formula; symmetry; method; result
Nb3Rh; Pm-3n; r2SCAN+SOC; electronic DOS in a window of about ±0.2 eV centered on the Fermi energy 0.658 states/eV per atom
RbTlSe (rubidium thallium selenide); #160; DFT (r2SCAN); CBM effective mass 0.48 mₑ
ZrCuSn; P-6m2; DFT-PBEsol; "product of resistivity and electron mean free path, averaged over directions 38.88 10⁻¹⁶ Ω m²; basal-plane ρλ 43.69 10⁻¹⁶ Ω m²; (ρλ)_c 31.87 10⁻¹⁶ Ω m²; ν_VRH 0.267; speed of sound (longitudinal, polycrystalline) 5.044 km s⁻¹; polycrystalline transverse sound velocity 2.842 km s⁻¹"
intermetallic Ti6CuRu2Zn3; #65; r2SCAN+rVV10; formation energy per atom -0.4 eV/atom